rev-vdW-DF2//r2SCAN+rVV10 gives the reaction O-H* + O-InCl2* → (O)2InCl* + HCl (later ligand exchange; following O-H* + InCl3 → O-InCl2* + HCl; the grafted In is bonded to one O and one OH of the surface) on OH-covered a-SiO$_2$ with 4.1 OH sites per nm² (cell area 1.45 nm²) (remark: r2SCAN+rVV10 missed its lab check on barriers; may be largely strain; one patch of a glass that a learned potential made; the saddle may be that of another motion) an activation energy E$_a$ of 1.39 eV, a reverse barrier from the adsorbed products of 0.09 eV and a largest energy rise from any state to any later state along the reaction coordinate, including product desorption of 1.57 eV.